DFT results

crystal; symmetry; case; theory; result
Hf4Al2CN; P-3m1, trigonal; -; revPBE; average DOS within approximately ±0.2 eV of the Fermi level 0.330 states/eV per atom
TaSi; Fm-3m, cubic; -; rev-vdW-DF2; average volume per atom 16.9 A^3/atom
tetragonal strontium magnesium molybdenum oxide; -; -1.2% [100] uniaxial strain; GGA-PBEsol; "ΔE vs. the undeformed cell 1.115 meV/atom; σ (uniaxial, tension positive) -2.453 GPa"
PdCo7; Fmmm, orthorhombic; -; vdW-DF-cx; "average DOS within approximately ±0.2 eV of the Fermi level 1.121 states/eV per atom; spin polarisation near the Fermi level -73.17 %; largest atomic spin magnetic moment 1.653 Bohr magnetons"
Cd5S3Se2; R3m; at 4 GPa; GGA-PBEsol; "a-axis lattice constant 4.110 angstrom; cell parameter along the c axis 50.45 angstrom; ρ_calc 5.509 g/cc; average distance from each atom to its closest neighbor 2.497 angstrom; minimum first-shell coordination distance d_min of Cd 2.473 angstrom; longest Cd bond length in the first coordination shell 2.582 angstrom"
Ga2AlAs2Bi; I-4m2, tetragonal; -; PET-MAD-S 1.6 (machine-learned potential); "G_VRH 35.76 GPa; Young's modulus (Voigt–Reuss–Hill average) 89.01 GPa; C11 108.5 GPa; C12 25.43 GPa; C13 41.73 GPa; C33 88.00 GPa"
Cd2SnGeO6; R3; at 12 GPa; PET-OMAD-S (machine-learned potential); average volume per atom 10.7 A^3/atom
ordered Hf1.5Zr0.5N; Amm2, orthorhombic; +1.2% [001] uniaxial strain; LDA; average DOS within approximately ±0.2 eV of the Fermi level 0.447 states/eV per atom